At the RPBE on rescaled r2SCAN geometries level, the Si_Cu-O_i pair in Cu in Fm-3m (108-site supercell, pair separation 3.28 Å, 3 common host neighbors, O coordinated by 6 Cu) (remark: not checked against measurements) shows an E_b (positive if bound) of -0.056 eV.